DFT results

| formula | symmetry | case | functional | remark | result |
|---|---|---|---|---|---|
| Ru$_2$CoAl$_3$ | P4/mmm | - | DFT (LDA) | without LO-TO splitting | maximum zone-center phonon frequency (no LO-TO splitting) 398 cm^-1 |
| Ta$_6$NiPt$_3$ | Amm2 | - | DFT-r2SCAN | - | minimum optical phonon frequency ω$_{min}$ at the Γ point (imaginary modes negative) 32.18 cm^-1 |
| ScVF$_6$ | Fm$\bar{3}$m | - | OFR2 | - | calculated bandgap 0.0 eV |
| Ni$_2$PtAg$_3$Bi$_6$ | R$\bar{3}$ | - | PET-OMat-S (machine-learned potential) | - | B$_0$ 66 GPa |
| Au$_3$Sn$_6$BiSb$_2$ | C2/m | under uniaxial strain of +0.75% in the [001] direction | DFT-r2SCAN | - | density of electronic states g(E) within roughly 0.4 eV on either side of the Fermi level 0.439 states/eV per atom |
| In$_2$S | Cmcm | -1.5% (001) biaxial strain | DFT-HSE06 | without LO-TO splitting | maximum zone-center phonon frequency (no LO-TO splitting) 167 cm^-1 |
| CaPdGa$_2$Pb | I4mm | - | DFT (LDA) | - | mean atomic volume 21 A^3/atom |
| ordered CdIn$_{1.5}$Al$_{0.5}$O$_4$ | R$\bar{3}$m | - | r2SCAN+rVV10 | - | mean atomic volume 13 A^3/atom |
| AlSbSiS | P3m1 | - | rev-vdW-DF2 | - | formation energy per atom -0.4 eV per atom |
| Y$_2$AuCu | P4/mmm | - | N12 | - | formation energy per atom -0.5 eV per atom |
| Ge$_2$BiSbS$_5$ | Cm | in the unit cell of Ge$_2$BiSbSe$_5$ | DFT-r2SCAN | - | average nearest-neighbor distance ⟨d$_{NN}$⟩ 2.421 Å; S-site bond distance averaged over the first neighbor shell 2.900 Å |
| La$_3$Se$_2$SF$_3$ | R32 | in the unit cell of Y$_3$Se$_2$SF$_3$ | DFT-HSE06 | - | calculated bandgap 1.9 eV |